{"formula": "antipolar orthorhombic (Pbca) ZrO2 with Ce on 12.5% of the cation sites, with the dopants filling adjacent cation planes in turn, normal to the polar phase's c axis", "case": "Zr28Ce4O64 cell at its equilibrium lattice parameters", "xc": "r2SCAN", "pseudocubic short-axis length [Å]": 5.105, "second-longest pseudocubic lattice parameter [Å]": 5.150, "longest pseudocubic axis [Å]": 5.302}
{"formula": "Si:HfO2 in the antipolar Pbca phase, 6.25 cation% Si", "case": "lattice-matched to the polar phase's (111) plane under +1% biaxial strain, own minimum-energy orientation, cation disorder from a single Hf30Si2O64 SQS", "xc": "PBEsol", "remark": "not checked against measurements", "pseudocubic short-axis length [Å]": 5.012, "second-longest pseudocubic lattice parameter [Å]": 5.052, "longest pseudocubic axis [Å]": 5.216}
{"formula": "charge-compensated Dy-doped tetragonal ZrO2 (P42/nmc) with Dy on 18.8% of cation sites and vacancies on 4.69% of O sites", "case": "fully relaxed Zr26Dy6O61 supercell, one special quasi-random structure", "xc": "LDA", "remark": "not checked against measurements; nearer to cubic than to tetragonal", "pseudocubic short-axis length [Å]": 5.085, "second-longest pseudocubic lattice parameter [Å]": 5.089, "longest pseudocubic axis [Å]": 5.090}
{"formula": "polar orthorhombic (Pca21) Hf0.5Zr0.5O2 with Ga on 6.25% of the cation sites and compensating vacancies on 1.56% of the O sites", "case": "clamped to the polar phase's (111) plane at 0% biaxial strain, in its own lowest orientation, one quasi-random Hf15Zr15Ga2O63 cell", "xc": "r2SCAN", "remark": "not checked against measurements", "pseudocubic short-axis length [Å]": 5.038, "second-longest pseudocubic lattice parameter [Å]": 5.069, "longest pseudocubic axis [Å]": 5.265}
{"formula": "polar orthorhombic (Pca21) Hf0.5Zr0.5O2 with Y on 6.25% of the cation sites and compensating vacancies on 1.56% of the O sites", "case": "clamped to the polar phase's (111) plane at +2% biaxial strain, in its own lowest orientation, one quasi-random Hf15Zr15Y2O63 cell", "xc": "r2SCAN+rVV10", "remark": "not checked against measurements", "pseudocubic short-axis length [Å]": 5.099, "second-longest pseudocubic lattice parameter [Å]": 5.125, "longest pseudocubic axis [Å]": 5.302}
{"formula": "monoclinic (P21/c) HfO2 with Be on 3.12% of the cation sites and compensating vacancies on 1.56% of the O sites", "case": "clamped to the polar phase's (111) plane at +2% biaxial strain, in its own lowest orientation, one quasi-random Hf31BeO63 cell", "xc": "LDA", "remark": "not checked against measurements", "pseudocubic short-axis length [Å]": 4.875, "second-longest pseudocubic lattice parameter [Å]": 5.050, "longest pseudocubic axis [Å]": 5.263}
{"formula": "charge-compensated Gd-doped tetragonal HfO2 (P42/nmc) with Gd on 6.25% of cation sites and vacancies on 1.56% of O sites", "case": "lattice-matched to the polar phase's (001) plane under +3% biaxial strain, own minimum-energy orientation, cation disorder from a single Hf30Gd2O63 SQS", "xc": "PBEsol", "remark": "not checked against measurements; the tetragonal cell is distorted, and is tetragonal only on average", "pseudocubic short-axis length [Å]": 5.058, "second-longest pseudocubic lattice parameter [Å]": 5.187, "longest pseudocubic axis [Å]": 5.404}
{"formula": "P21/c HfO2 with 3.12% of the cations replaced by Ti", "case": "fully relaxed Hf31TiO64 supercell, one special quasi-random structure", "xc": "LDA", "remark": "not checked against measurements", "pseudocubic short-axis length [Å]": 5.039, "second-longest pseudocubic lattice parameter [Å]": 5.134, "longest pseudocubic axis [Å]": 5.208}
{"formula": "nonpolar orthorhombic Pbcn HfO2 co-doped with 6.25 cat.% Y and 6.25 cat.% Sc and charge-compensated by vacancies on 3.12% of the oxygen sites", "case": "fully relaxed Hf28Y2Sc2O62 supercell, one special quasi-random structure", "xc": "PBEsol", "remark": "not checked against measurements", "pseudocubic short-axis length [Å]": 4.968, "second-longest pseudocubic lattice parameter [Å]": 5.204, "longest pseudocubic axis [Å]": 5.648}
{"formula": "P21/c Hf0.5Zr0.5O2 with 3.12% of the cations replaced by Ba, charge-balanced by O vacancies at 1.56% site concentration", "case": "lattice-matched to the polar phase's (001) plane under 0% biaxial strain, own minimum-energy orientation, cation disorder from a single Zr16Hf15BaO63 SQS", "xc": "r2SCAN", "remark": "not checked against measurements", "pseudocubic short-axis length [Å]": 5.054, "second-longest pseudocubic lattice parameter [Å]": 5.288, "longest pseudocubic axis [Å]": 5.302}
{"formula": "Ce-doped tetragonal HfO2 (P42/nmc) with 37.5% of the cation sites substituted", "case": "fully relaxed Hf20Ce12O64 supercell, one special quasi-random structure", "xc": "PBEsol", "remark": "the tetragonal cell is distorted, and is tetragonal only on average", "pseudocubic short-axis length [Å]": 5.187, "second-longest pseudocubic lattice parameter [Å]": 5.211, "longest pseudocubic axis [Å]": 5.280}
{"formula": "HfO2 in the monoclinic P21/c phase", "case": "in-plane cell vectors of the polar phase's (101) plane scaled by +1% biaxial strain, own orientation of lowest energy", "xc": "r2SCAN", "remark": "not checked against measurements; the monoclinic phase is strongly distorted", "pseudocubic short-axis length [Å]": 5.080, "second-longest pseudocubic lattice parameter [Å]": 5.134, "longest pseudocubic axis [Å]": 5.555}